{"formula": "MnP-type PdGe", "sg": "Pnma", "xc": "PBEsol", "energy of formation [eV per atom]": -0.51}
{"formula": "monoclinic AlInGa₄As₆", "sg": "#8", "xc": "PET-OMAD-S (machine-learned potential)", "energy of formation [eV per atom]": -0.30}
{"formula": "monoclinic Ga₂AlPAs₂", "sg": "#6", "xc": "PET-MAD-S 1.6 (machine-learned potential)", "energy of formation [eV per atom]": -0.53}
{"formula": "ZrNbN2", "sg": "P-6m2", "xc": "MACE-MPA-0 (machine-learned potential)", "energy of formation [eV per atom]": -1.41}
{"formula": "orthorhombic Ta₂Cr₃NbC₆", "sg": "#47", "xc": "PBEsol", "energy of formation [eV per atom]": -0.19}
{"formula": "orthorhombic Na₂LiN₃O₆", "sg": "#44", "xc": "revPBE", "remark": "doubtful: it includes the strain energy of another functional's geometry", "energy of formation [eV per atom]": -0.82}
{"formula": "cubic Ta₃Mo", "sg": "#225", "xc": "PET-MAD-S 1.6 (machine-learned potential)", "energy of formation [eV per atom]": -0.07}
{"formula": "orthorhombic Ga₄AlP₅", "sg": "#44", "xc": "PBEsol", "energy of formation [eV per atom]": -0.45}